{"compound": "first transition state in the aqueous cleavage of the Sn-O bond of Sn(OH)3-OSi(OH)3 (a cluster model of a silicate of Sn) by H3PO4", "system": "3 further explicit waters, etchant at 1 mol/L, a path on which the metal first binds the new group; at this point: Sn-O forms and H transfer", "method": "B3LYP-D4/C-PCM", "Sn–O(leaving group) distance [angstrom]": 1.986, "unsigned wavenumber of the imaginary mode [cm⁻¹]": 46, "internuclear distance of the nascent Sn–O bond [angstrom]": 2.954, "angle θ between the incipient bond and the bond to the leaving group (LG) [°]": 78}